| Crystal | Symmetry | System | expt. | Functional | Calculated energy gap [eV] |
|---|---|---|---|---|---|
| FePtNi | I4mm, no. 107 | - | - | AM05 | 0.00 |
| titanium digermanide | Fddd, no. 70 | with the lattice vectors of TiSi2 | unstrained TiGe2 (Fddd): band gap = 0 eV (metallic, no gap) | DFT-PBEsol | 0.00 |
| LiYRhSb | F-43m, no. 216 | with the lattice vectors of LiScRhSb | - | DFT-HSE06 | 1.28 |
| KNa2TlBrCl3 | Pm, no. 6 | (001) plane strained biaxially by +3% | - | CAM-B3LYP | 7.32 |